First-principles data

Co$_{2}$RbCs$_{2}$F$_{7}$ (space group Imm2) by r²SCAN+U → ΔE$_{f}$ -2.71 eV/atom
La4AsP2S (space group Imma) by r²SCAN+rVV10 → C11 137 GPa, C12 70.8 GPa, C13 27.0 GPa, C22 138 GPa, C23 27.2 GPa, C33 185 GPa
Ba5Co5O14 (space group C2) by r²SCAN+U → compression modulus 108 GPa
Ge2IBr3 (space group C2/m) by r²SCAN+rVV10 → electron effective mass m* 0.44 m_e